* CoOsTaO6 (P42nm, #102), transition: Curie: r2SCAN linear response, Monte Carlo Curie temperature by linear response 303 K